First-principles data

Task: estimate the HISS result for a neutral I-on-Cl antisite (1-fold site) in ICl (iodine(I) chloride) (Cm, no. 8) (32-atom host supercell).
Answer: computed width of the largest electronic gap close to E$_F$ 2.889 eV and computed ε(lowest unoccupied) − ε(highest occupied) 2.889 eV

Q: What does r2SCAN+SOC give for ZrTa$_2$ (Fd$\bar{3}$m, no. 227)?
A: The average DOS within approximately ±0.4 eV of the Fermi level is 1.715 states/eV per atom.